DFT results

Crystal; Space group; System; Theory; net magnetization [μ_B/atom]
TaMoCo4Al2; No. 123; -0.75% equibiaxial strain in (001); GGA-PBEsol; 0.5
Hf3Mn3Ru4Ir2; No. 123; -; r2SCAN-L; 1.0